With r2SCAN on HSE06 geometries, we obtain for Si-site Al (AlSi) in quartz (SiO2) in P3221, trigonal (charge +1, spin 1, about C2 symmetry, nucleus: O with 1 Si at 1.60 Å and 1 Al at 1.67 Å, 2.79 Å from the atom with the most spin, mean of 2 alike) (remark: HSE06, which gave the structure, may spread the hole too far) an electric quadrupole interaction constant eQV_zz/h of O-17 of -2.40 MHz and a spin-up minus spin-down electron count in the atom's Voronoi cell of 0.155 electrons.